DFT results

When Ta at the coincidence interface of Ru(0001) with two sheets of graphene (substituting on the most open Ru site, one solute atom per 0.82 nm², matched at 13:16 surface cells, rotated by 13.9°, graphene strained by -1% and -1%) is calculated with r2SCAN+rVV10 (remark: not checked against measurements; an idealized interface, with no sites tried inside the graphene), the segregation energy from a substitutional site in bulk Ru (negative if bound) is -0.50 eV.

When an F atom (in C5HF6O2; bonded to C; one of 6 alike) of reacted hexafluoroacetylacetone (enol) (split into C5HF6O2 (on Zn) and H (on O)) on hydroxylated wurtzite-phase ZnO(10-10) carrying 3.0 terminal and 3.0 bridging OH with 3.0 co-adsorbed H2O per nm² (0.75 nm⁻² coverage) is calculated with HSE06 ΔSCF on r2SCAN+rVV10 geometries (remark: its lab check passed, but had no case like this; other products may be lower), the core-level F 1s binding energy (from the vacuum level of the adsorbate-free surface, calibrated to one measured line) is 693.24 eV.

We ran rev-vdW-DF2 on cyclo[CCH2CH2CHCCH2CHCH]* → cyclo[CCH2CHCHCCH2CHCH]* + H* on Rh(100) (remark: this method missed its lab check) and found that its activation barrier from the adsorbed reactant is 0.37 eV.

When Cl in an interstitial position in IrSi (No. 62) (alternative low-energy site, Cl coordinated by 2 Si and 3 Ir, 0.74 Å from the nearest ideal Si position, with host Si displaced off-lattice) is calculated with DFT (r2SCAN) (remark: not checked against measurements; the small cell strains the interstitial, raising its energy), the relative energy (above r2SCAN's most stable site, which has Cl next to 1 Si and 3 Ir, host Si displaced off the lattice sites; without zero-point energy) is 0.12 eV.